First-principles data

Calculations on a neutral P-on-Na antisite defect (P_Na) in Na₂TlPS₄ (I-42m, tetragonal) (32-atom cell, chemical potentials of the pure elements) with DFT-PBEsol yield a formation energy of 3.80 eV. With MACE-MPA-0 (machine-learned potential), we obtain for a neutral vacant Ca site (Va_Ca) in Ba₃CaAu (Pm-3m, cubic) (35-atom cell, chemical potentials of the pure elements) a formation energy of 0.36 eV. Calculations on a neutral vacant Si site (Va_Si) (site 5 of 8) in SnGe₂Si₄ (R3m, rhombohedral) (42-atom cell, chemical potentials of the pure elements) with WC (remark: doubtful: it includes the strain energy of another functional's geometry) yield a formation energy of 1.08 eV. With DFT (r2SCAN), we obtain for a neutral vacant Cs site (Va_Cs) in Cs₂TiBr₅I (I4mm, tetragonal) (36-atom cell, chemical potentials of the pure elements) a formation energy of 5.01 eV. With PET-OMat-S (machine-learned potential), we obtain for a neutral vacant Cs site (Va_Cs) (next to 1 Br, 3 Cl and 2 H) in Cs₄HCl₂Br (P2/m, monoclinic) (32-atom cell, chemical potentials of the pure elements) a formation energy of 2.21 eV. With DFT (LDA), we obtain for a neutral Sb-on-S antisite defect (Sb_S) in Sb₄Te₂S (R-3m, rhombohedral) (28-atom cell, chemical potentials of the pure elements) (remark: doubtful: it includes the strain energy of another functional's geometry) a formation energy of 1.01 eV. With hybrid DFT (HSE06), we obtain for a neutral Rb interstitial in Rb2OsF2Cl4 (C2/m) (36-atom cell, from the pure elements) (remark: doubtful: it includes the strain energy of another functional's geometry) a formation energy of -0.31 eV. With r2SCAN+SOC, we obtain for a neutral Co-on-Nb antisite in Nb3Co (Pm-3n) (32-atom cell, Nb-rich) a formation energy of 0.94 eV. With rev-vdW-DF2, we obtain for a neutral vacant Al site (Va_Al) (next to 4 Al, 2 Ir and 6 Pt) in IrPt₂Al₃ (I4/mmm, tetragonal) (24-atom cell, chemical potentials of the pure elements) (remark: doubtful: it includes the strain energy of another functional's geometry) a formation energy of 1.50 eV. With hybrid DFT (HSE06), we obtain for a neutral Bi-on-Sr antisite defect (Bi_Sr) in SrCuBiSe₃ (P-1, triclinic) (36-atom cell, chemical potentials of the pure elements) (remark: doubtful: it includes the strain energy of another functional's geometry) a formation energy of 4.80 eV. With optB88-vdW, we obtain for the neutral Cu interstitial (Cuᵢ) in ordered Sc₀.₅In₀.₅N (P1, triclinic) (24-atom cell, chemical potentials of the pure elements) (remark: doubtful: it includes the strain energy of another functional's geometry) a formation energy of 3.06 eV. With DFT-PBEsol, we obtain for a neutral Zn-on-Y antisite defect (Zn_Y) in YRhZn (P31m, trigonal) (27-atom cell, chemical potentials of the pure elements) a formation energy of 1.89 eV. Calculations on a neutral vacant Sr site (Va_Sr) in Sr₂MgZn₄Si₃ (P-4m2, tetragonal) (30-atom cell, chemical potentials of the pure elements) with PET-MAD-S 1.6 (machine-learned potential) yield a formation energy of 2.96 eV. Calculations on a neutral Mn-on-Pd antisite in SrPdMnGe2 (I-4m2) (25-atom cell, from the pure elements) with mBEEF (remark: doubtful: it includes the strain energy of another functional's geometry) yield a formation energy of 1.29 eV. Calculations on a neutral vacant Sb site (Va_Sb) in In₂BiSbTe₄ (P2/m, monoclinic) (32-atom cell, chemical potentials of the pure elements) with PBEsol+D3(BJ) (remark: doubtful: it includes the strain energy of another functional's geometry) yield a formation energy of 0.77 eV. Calculations on the neutral H interstitial (Hᵢ) in LaCoC (P4₂/mmc, tetragonal) (24-atom cell, chemical potentials of the pure elements) with DFT-PBEsol yield a formation energy of -0.71 eV. With DFT-PBEsol, we obtain for a neutral Y vacancy in YHfNi (P4/nmm) (24-atom cell, from the pure elements) a formation energy of 3.06 eV. Calculations on a neutral vacant Y site (Va_Y) (next to 3 Sb and 3 Te) in Y₈Sb₃PTe₄ (R-3m, rhombohedral) (32-atom cell, chemical potentials of the pure elements) with SevenNet-l3i5 (machine-learned potential) yield a formation energy of 1.60 eV. With r2SCAN+D3(BJ), we obtain for the neutral N interstitial (Nᵢ) in ZnGa₃Al₁₂ (P4/mmm, tetragonal) (32-atom cell, chemical potentials of the pure elements) (remark: doubtful: it includes the strain energy of another functional's geometry) a formation energy of -0.65 eV. With optPBE-vdW, we obtain for a neutral vacant Zr site (Va_Zr) in ZrPd₅Ga (P4/mmm, tetragonal) (28-atom cell, chemical potentials of the pure elements) a formation energy of 5.07 eV. With BEEF-vdW, we obtain for a neutral Cr-on-Al antisite defect (Cr_Al) in Cr₆AlP (Pm-3, cubic) (32-atom cell, chemical potentials of the pure elements) a formation energy of 1.25 eV. With DFT (LDA), we obtain for a neutral vacant Se site (Va_Se) (site 2 of 2) in Y₆SiAs₂Se₃ (C2/m, monoclinic) (36-atom cell, chemical potentials of the pure elements) (remark: doubtful: it includes the strain energy of another functional's geometry) a formation energy of 4.66 eV. With DFT (LDA), we obtain for a neutral Si-on-Ge antisite defect (Si_Ge) in GeSi₅ (P2/c, monoclinic) (germanium-rich, 48 atoms/cell) (remark: doubtful: it includes the strain energy of another functional's geometry) a formation energy of -0.01 eV. With r2SCAN-L, we obtain for a neutral vacant Ir site (Va_Ir) (next to 10 Ir and 2 Zn) in Ir₇Zn (Fm-3m, cubic) (zinc-rich, 32 atoms/cell) (remark: doubtful: it includes the strain energy of another functional's geometry) a formation energy of 1.39 eV. With DFT-PBEsol, we obtain for a neutral Ta-on-Ti antisite defect (Ta_Ti) in TiTa₅Pt₂ (P-4m2, tetragonal) (32-atom cell, chemical potentials of the pure elements) a formation energy of 0.56 eV. With r2SCAN+SOC, we obtain for a neutral vacant Au site (Va_Au) (4-fold site) in AuTeSe (P2/c, monoclinic) (24-atom cell, chemical potentials of the pure elements) (remark: doubtful: it includes the strain energy of another functional's geometry) a formation energy of 1.05 eV. With DFT (LDA), we obtain for a neutral vacant Na site (Va_Na) (site 2 of 2) in RbK₃Na₂As₂ (P3m1, trigonal) (32-atom cell, chemical potentials of the pure elements) (remark: doubtful: it includes the strain energy of another functional's geometry) a formation energy of 1.38 eV. Calculations on a neutral Si-on-Ge antisite in GeSi3 (Pmmn) (32-atom cell, Si-rich) with hybrid DFT (HSE06) (remark: doubtful: it includes the strain energy of another functional's geometry) yield a formation energy of 0.01 eV. With hybrid DFT (HSE06), we obtain for a neutral V vacancy in TaV2W3 (P4/mmm) (24-atom cell, from the pure elements) (remark: doubtful: it includes the strain energy of another functional's geometry) a formation energy of 4.54 eV. Calculations on a neutral Pt vacancy in PtAgCu3 (I4mm) (45-atom cell, from the pure elements) with rev-vdW-DF2 (remark: doubtful: it includes the strain energy of another functional's geometry) yield a formation energy of 1.34 eV. With r2SCAN+SOC, we obtain for a neutral Y-on-La antisite in LaYAsSb (R3m) (28-atom cell, from the pure elements) (remark: doubtful: it includes the strain energy of another functional's geometry) a formation energy of 0.24 eV. With DFT (LDA), we obtain for a neutral W-on-Pt antisite defect (W_Pt) (site 2 of 2) in WPt₃ (Pmmn, orthorhombic) (tungsten-rich, 32 atoms/cell) (remark: doubtful: it includes the strain energy of another functional's geometry) a formation energy of 0.06 eV.